DFT results

With DFT-PBEsol, we obtain for iron pyrite (FeS2) (remark: doubtful: the gap is so narrow that the bands may be inverted) a harmonic average of the effective mass of holes over crystal directions of 1.671 m₀. With SevenNet-l3i5 (machine-learned potential), we obtain for CaZn2Sb2 (P-3m1) (-1% biaxial strain in the (0001) plane) a strain energy of 1.173 meV/atom and a half-trace of the in-plane stress tensor (compression negative) of -0.718 GPa. With DFT-r2SCAN, we obtain for ordered In0.75Al0.25N (#166) an a of 3.188 Å, a c of 31.52 Å, a ρ_calc of 7.677 g/cm^3 and a mean nearest-neighbour distance of 2.237 Å. With revPBE, we obtain for rock-salt ScN (Fm-3m) an average DOS within approximately ±0.4 eV of the Fermi level of 0.034 states/eV per atom.